Calculated properties

| Compound | Space group | System | Functional | Remark | Result |
|---|---|---|---|---|---|
| Al2Tl2SSe3 | P3m1 | -1% biaxial strain parallel to (0001) | PET-OMat-S (machine-learned potential) | - | energy difference ΔE with respect to the unstrained lattice 1.558 meV/atom; mean biaxial stress (tension positive) -1.046 GPa |
| Li2SrPbAs2 | P-3m1 | - | DFT (r2SCAN) | - | strong optical absorption onset E_onset at 10 μm⁻¹ 1.478 eV; 589 nm reflectivity 54.56 %; n(589 nm) 4.960; absorption index k at 589 nm 2.853; n(193 nm) 1.327; absorption index k at 193 nm 1.712 |
| Mo2RhNi | I4/mmm | - | DFT (r2SCAN) | - | ρ_calc 10.68 g/cm³; mean nearest-neighbor separation 2.648 Å; cell parameter a 3.745 Å; lattice constant c 7.841 Å; Rh-site bond length averaged over the 12 nearest neighbours 2.690 Å |
| manganese gallium nitride | P4/mmm | - | DFT (PBEsol) | not the ground state; doubtful: the cells may be in different spin or electronic states, so their differences needn't come from the stated change | E_f -0.4 eV/atom |